ordered HgTe0.5Se0.5 in P-4m2 by DFT-PBEsol → ΔH_mix relative to HgTe (F-43m) and HgSe (F-43m) 10.74 meV per atom
Ga2TeSe in P3m1 by PBE+D3(BJ) → a 3.936 Å, length of lattice vector c 16.14 Å, crystallographic density Dx 5.306 g/cm3, mean NN distance 2.512 Å, average interlayer spacing 8.069 Å
GeSi2 in P3m1, Si-site P (site 7 of 8), 12.5% P by DFT-r2SCAN → computed energy separation between the highest filled and lowest empty states 0.000 eV
thortveitite-type Cd2As2O7 in C2/m, (110) surface, 5.5 Å film by r2SCAN+rVV10 → computed Eg 2.6 eV
Ir4Pt in I4/m by DFT (LDA) → electronic DOS in a window of about ±0.2 eV centered on the Fermi energy 1.034 states/eV per atom
P4SeS5 in Cm by r2SCAN+D4 (remark: doubtful: the gap is so narrow that the bands may be crossed or inverted) → computed Eg 0.1 eV
3R-MoSe2 in R3m, two-dimensional (2D) nanosheet, 3 layers by HSE06@PBE (remark: doubtful) → electron affinity χ 3.7 eV
ordered W0.25Mo0.75O3 in Cm, two-dimensional (2D) nanosheet, 1 layer by DFT (LDA) (remark: doubtful) → IP 8.7 eV
InGaPAs in I2_12_12_1, As-site Si, 1 in 8 by DFT-PBE → computed largest spacing between adjacent energy levels near the Fermi level 0.262 eV, computed energy separation between the highest filled and lowest empty states 0.000 eV
Mo, (111) film, about 13 Å thick, with Au for the outermost Mo by MS2 → computed Eg 0.0 eV
SnSi3 in C2/m by DFT (LDA) (remark: doubtful: it includes the strain energy of another functional's geometry) → enthalpy of formation 0.1 eV/atom
In3Al3P2Sb4 in P3m1 by PET-OMat-S (machine-learned potential) → bulk modulus K 47 GPa